Calculated properties

Ge5As2Te8 (#164) by r²SCAN+rVV10 → formation enthalpy -0.01 eV atom⁻¹
Ga2Rh5Y3 (#127) by DFT (r2SCAN) → formation enthalpy -0.87 eV atom⁻¹
Zr3Hf2N4 (#12) by DFT (r2SCAN) → formation enthalpy -1.75 eV atom⁻¹
AlIn3P4 (#215) by DFT (r2SCAN) → formation enthalpy -0.46 eV atom⁻¹
InAuSc (#189) by DFT (r2SCAN) → formation enthalpy -0.74 eV atom⁻¹
AlRbI3 (#14) by r²SCAN+rVV10 → formation enthalpy -1.12 eV atom⁻¹
GaVNi2 (#225) by DFT (r2SCAN) → formation enthalpy -0.30 eV atom⁻¹
AuV5 (#65) by DFT (r2SCAN) → formation enthalpy -0.06 eV atom⁻¹
Rb2Mo(O2)4 (P21/c) by r²SCAN+rVV10 → formation enthalpy -1.23 eV atom⁻¹
NiHg12Mg3Se16 (#42) by r²SCAN+rVV10 → formation enthalpy -0.44 eV atom⁻¹
Y4AuO16P3 (#1) by DFT (r2SCAN) → formation enthalpy -2.74 eV atom⁻¹
Ga2CuAsSe2 (#8) by DFT (r2SCAN) → formation enthalpy -0.51 eV atom⁻¹
YCr2B6 (Immm), no spin by DFT (r2SCAN) → formation enthalpy -0.55 eV atom⁻¹
α-PtO2 (P-3m1) by optB86b-vdW → formation enthalpy -0.58 eV atom⁻¹; vs experiment: PtO2 (phase not stated): formation enthalpy = -134 kJ/mol, or -0.464 eV/atom (298 K)
Sc5GeTe4 (#87) by DFT (r2SCAN) → formation enthalpy -1.27 eV atom⁻¹
bcc Ba by r²SCAN+rVV10 → formation enthalpy 0.00 eV atom⁻¹
Ca3B2O6 (#167) by DFT (r2SCAN) → formation enthalpy -3.15 eV atom⁻¹; vs experiment: formation enthalpy = -3420 kJ/mol, or -3.222 eV/atom (298 K)
ZnSc2N (#194) by DFT (r2SCAN) → formation enthalpy -1.13 eV atom⁻¹
rutile (TiO2) by r²SCAN+U+rVV10 → formation enthalpy -3.30 eV atom⁻¹; vs experiment: formation enthalpy = -944 kJ/mol (rutile, 298 K)
Zr2HfN4 (#62) by r²SCANh → formation enthalpy -1.80 eV atom⁻¹
VTi5C3 (#12) by DFT (r2SCAN) → formation enthalpy -0.68 eV atom⁻¹
AlCuTeS (#9) by HSE06+D3 → formation enthalpy -0.65 eV atom⁻¹
CrTa2 (#136) by r²SCAN+rVV10 → formation enthalpy 0.08 eV atom⁻¹
Co7IrPd24 (Pm-3m) by DFT (r2SCAN) → formation enthalpy 0.01 eV atom⁻¹
In26GaP27 (F-43m) by r²SCAN+rVV10 → formation enthalpy -0.35 eV atom⁻¹
RuDySr2O6 (#12) by r²SCAN+rVV10 → formation enthalpy -2.80 eV atom⁻¹
RhRu4FeTi2B2 (#10) by DFT (r2SCAN) → formation enthalpy -0.58 eV atom⁻¹
InSc3S6 (#15) by DFT (r2SCAN) → formation enthalpy -1.81 eV atom⁻¹
Bi3AsTe3S3 (#160) by r²SCAN+rVV10 → formation enthalpy -0.26 eV atom⁻¹
Ir7FeMg8F48 (#148) by DFT (r2SCAN) → formation enthalpy -2.54 eV atom⁻¹
AlS (#160) by DFT (r2SCAN) → formation enthalpy -1.02 eV atom⁻¹
VNdGe3 (#194) by DFT (PBEsol) → formation enthalpy -0.57 eV atom⁻¹